Within LDA, a (10-10) slab of w-AlN (slab thickness = 8.1 Å) is found to have an ionization energy of 5.9 eV. When AlN (P63mc) is measured, the ionisation energy is 9.5 eV (air-exposed epitaxial film, unchanged after sputter and anneal, synchrotron ARUPS).
Within PBE, neutral V_Y in NaS2Y (space group R-3m) (28-atom supercell, referenced to the pure elements) (remark: doubtful: it includes the strain energy of another functional's geometry) is found to have a defect formation enthalpy ΔHf of 9.7 eV.